First-principles data

With RPBE ΔSCF on r2SCAN+rVV10 geometries, we obtain for a surface Ir atom (bonded to 9 Ir, and to Cl of the adsorbate; 1.2 Å below the adsorbate-free surface's top heavy atom; one of 3 alike) beside reacted SiMe2Cl2 (split into C2H6ClSi (on Ir and O) and Cl (on Ir)) on Ir(111)-(2×2) with 0.25 ML of O in fcc sites (coverage = 0.98/nm2) (remark: its lab check passed, but had no case like this; other products may be lower) an Ir 4f7/2 core-level binding energy relative to EF (calibrated against one experimental peak) of 60.43 eV and an EB(Ir 4f7/2) − EB(substrate Ir 4f7/2) of -0.38 eV.